crystal & case & theory & remark & 8 eV total electron ionisation (EI) cross-section [Å²] & 10 eV total electron ionisation (EI) cross-section [Å²] & 12 eV total electron ionisation (EI) cross-section [Å²] & 15 eV total electron ionisation (EI) cross-section [Å²] & 20 eV total electron ionisation (EI) cross-section [Å²] & 30 eV total electron ionisation (EI) cross-section [Å²] \\
\hline
gaseous Ru(EtCp)2 & name: bis(ethylcyclopentadienyl)ruthenium & binary-encounter-Bethe (BEB) theory on G0W0 levels//ωB97X-D3(BJ) & not checked against measurements & 0.413 & 2.27 & 4.54 & 9.68 & 19.1 & 32.3 \\